DFT (PBEsol) run on wurtzite-structure AlN with 16.7% of its cation sites occupied by B, zero external stress, random alloy modelled by one Al40B8N48 SQS (remark: the same calculation in r2SCAN+rVV10 missed its lab check) finished: kt2 (electromechanical coupling) = 5.1 %